loss of Cl⁻ from CClBrI2 on gas-phase electron attachment to leave neutral CBrI2 | ωB97M-V//ωB97X-D3(BJ) (remark: not checked against measurements) | thermodynamic energy threshold E_thr at 0 K: -0.70 eV
bare Ge(100), with buckled dimers (p(2×2)), Cl atom (in BCl2; bonded to B; one of 2 alike) of reacted BCl3 (split into BCl2 (on Ge) and Cl (on Ge)), coverage 0.78 per nm² | PBEsol ΔSCF on r2SCAN+rVV10 geometries (remark: its lab check passed, but had no case like this; other products may be lower; less sure, as electrons probably drifted into a level that the hole pulls down) | EB(Cl 2p3/2) (adsorbate-free surface E_vac = 0, calibrated to one experimental line): 204.68 eV
reaction BC* → B* + C* on Al-terminated θ-CuAl2(001) | harmonic transition-state theory on RPBE//rev-vdW-DF2 (remark: the saddle has no imaginary mode on a rigid slab; the barrier may be too low, as DFT didn't follow the whole path) | log10 of the forward rate coefficient in s⁻¹ at 200 °C: -6.3 | log10 of the forward rate coefficient in s⁻¹ at 300 °C: -2.9 | log10 of the forward rate coefficient in s⁻¹ at 400 °C: -0.5 | 300 °C reverse rate constant per site at unit coverages, log10(k/s⁻¹): 0.9
Σ81 (778)[1-10] symmetric tilt grain boundary in bcc Mo | r2SCAN meta-GGA (remark: not checked against measurements) | work of separation of the interface: 4.37 J/m2
the reaction SiF3* → SiF2* + F* on Ni/Si-terminated NiSi(010) (axes b < a < c) | RPBE//rev-vdW-DF2 | reaction barrier measured from the adsorbed reactant: 0.48 eV
amorphous ternary oxide containing indium and gallium in a mole ratio of 3 to 1, In atom (neighbours O at 2.13, 2.16, 2.17, 2.19 and 2.34 Å; H at 1.89 Å; nearest metal Ga at 3.24 Å; 1.89 Å from the defect) at interstitial H (charge -1; as H on metal; nearest metals In at 1.9 Å, In at 2.0 Å, Ga at 2.8 Å, Ga at 3.2 Å and In at 3.4 Å) | LAK ΔSCF on r2SCAN geometries (remark: not checked against measurements; a learned potential made the glass; usually not the lowest form at this charge; without the cell's charged background, about 0.2 eV higher per unit of positive charge) | In 3d BE shift vs. mean In BE of the defect-free film: -0.56 eV
silicon adatom on the silicon-terminated (10-10) face of C40-phase NbSi2, top atoms shifted to the lowest form found in the cut's own cell | RPBE (remark: the same calculation in r2SCAN missed its lab check on pure metals' adatoms) | diffusion barrier Em along [010]: 0.86 eV | activation energy Q for [010] diffusion, formation plus migration, at exact stoichiometry and 300 °C: 1.05 eV | migration energy perpendicular to [010]: 0.86 eV | Q⊥ (E_f + Em) for diffusion perpendicular to [010], stoichiometric crystal at 300 °C: 1.04 eV
gaseous Cu(Me-amd)2, Me-amd: N,N'-dimethylacetamidinato | PBE0-D3(BJ) | distance from the central Cu to the ligand N atom: 1.985 Å | IAO charge on the central Cu: 1.15 e | net atomic charge of the central copper atom by Bader partitioning: 1.10 e